DFT results

With r²SCAN, we obtain for manganese at the Σ3 (112)[1-10] symmetric tilt grain boundary in fcc rhodium (0.71 nm² per solute atom) (remark: this method missed its lab check) a segregation energy from a substitutional site in bulk Rh (negative if bound) (most stable site) of -0.04 eV.